- In$_3$GaAl$_2$As$_6$ in Cm, Ge incorporated on the In sublattice (site 2 of 3), sublattice concentration 1/9: r²SCAN substitution energy E$_{sub}$ 1.53 eV
- Mg2Zn3Se4Te in R3m, (11-20) surface, 6.2 Å film: HSE calculated smallest direct gap 3.049 eV
- Sr$_4$RhPt in C2/c, (001) slab, 5.6 Å thick: GGA-PBEsol surface energy per unit area 0.38 J/m²
- GaAlSe$_3$ in R3c: TASK hole effective mass m$_h$* harmonically averaged over directions 0.509 m_e
- RbGdSe$_2$ in R$\bar{3}$m: HSE largest local magnetic moment (spin contribution) 6.871 μB
- In$_2$Ga$_3$AlAs$_6$ in Pmm2, Sn incorporated on the As sublattice (site 4 of 4), sublattice concentration 1/12: PET-OMat-S+D3(BJ) (machine-learned potential) substitution energy E$_{sub}$ 1.14 eV
- C40 VSi2 in P6422: r2SCAN+rVV10 (remark: doubtful: it includes the strain energy of another functional's geometry) formation energy from the elements -0.49 eV/atom [experiment: formation enthalpy -125.6 kJ/mol (hexagonal)]
- MgHgS$_2$ in Pmc2$_1$: rSCAN (remark: doubtful: it includes the strain energy of another functional's geometry) formation energy from the elements -0.93 eV/atom